Calculated properties

SnReSTe3 (P3m1, #156), at 2 GPa
functional: r2SCAN+D3(BJ)
N(E) within ~0.2 eV of EF: 0.565 states/eV per atom